[HSE06 hybrid DFT] Sr3SnO5 [Imma]: calculated energy band gap = 4.5 eV
[r2SCAN meta-GGA] NaZr5N7 [Cmcm]: ρ_calc = 5.61 g/cm³, E_compound − E_competing phases = 86 meV atom⁻¹, E_coh per atom = 6.47 eV atom⁻¹
[r2SCAN meta-GGA] KBaZrNbO6 [F-43m]: volume per atom = 14 Å^3/atom
[DFT-LDA] Nb5Sn4 [I4/m]: volume per atom = 20 Å^3/atom
[r2SCAN meta-GGA] BaRhPdInPb [P4/nmm], (112) surface: surface energy γ = 0.8 J/m²
[r²SCAN+U] ZnW2O6 [Pmn21]: formation energy from the elements = -1.9 eV atom⁻¹
[r²SCAN+rVV10] CsY2CuSe4 [Cmcm]: net magnetic moment μ = 0.0 μ_B/atom
[r2SCAN meta-GGA] Zn8(NH2)3(OH)2F11 [P1]: clamped-ion permittivity ε_∞ computed with the r2SCAN functional = 2.42
[r2SCAN meta-GGA] Ir9HgSn8Bi2 [P-3m1]: volume per atom = 21 Å^3/atom
[r²SCAN+rVV10] SrLa5ZnW2O13Cl5 [P-1]: ρ_calc = 6.38 g/cm³, E_compound − E_competing phases = 66 meV atom⁻¹, E_coh per atom = 6.24 eV atom⁻¹
[the study of adsorption in BEEF-vdW (on RPBE's structures)] 1T-Ta2CS2 [P-3m1], (0001) surface, slab: large: BEEF-vdW ensemble uncertainty in the H adsorption energy = 0.10 eV
[r2SCAN meta-GGA] Ti2TaW2C5 [R-3m]: incompressibility = 327 GPa
[r²SCANh] Ag32N15S8O16F [P1]: volume per atom = 15 Å^3/atom
[HSE06 hybrid DFT] EuSc22HfTe12Se24 [Pmm2]: calculated energy band gap = 1.0 eV
[r2SCAN meta-GGA] Cu2Mg10Zn13Te24 [Pm]: E_compound − E_competing phases = 31 meV atom⁻¹
[HSE06 hybrid DFT] Sr5O2(AsO4)2 [P42_12]: volume per atom = 17 Å^3/atom
[r2SCAN meta-GGA] LiNi2O4 [Fd-3m] (remark: the magnetic order is undecided): net magnetic moment μ = 0.0 μ_B/atom
[r2SCAN meta-GGA] Rb4Nb4SbO6(B2O5)3(BO3) [P1]: self-trapping energy E_ST of a hole = 1.14 eV, depth of the hole polaron level = 2.46 eV
[r²SCAN+U] UTaO5 [C2/c]: calculated smallest valence-to-conduction band separation at the same k-point = 1.88 eV
[r²SCAN+rVV10] Y5Zr4N8F2 [R-3m], (0001) surface: electron work function = 3.0 eV
[r2SCAN meta-GGA] IrSi2 [Fm-3m]: ρ_calc = 9.02 g/cm³, E_compound − E_competing phases = 58 meV atom⁻¹, E_coh per atom = 6.02 eV atom⁻¹, density of states at the Fermi level = 0.31 per eV per atom
[r²SCAN+rVV10] NaTi6B10Sb2 [P-3m1]: largest {hkl} Wulff area fraction = 76 %, elongation ratio of the Wulff shape = 1
[r2SCAN meta-GGA] Sr23SiO24 [Cm]: net magnetic moment μ = 0.0 μ_B/atom
[r2SCAN meta-GGA] SrMg2Al2N4 [P4/m]: incompressibility = 137 GPa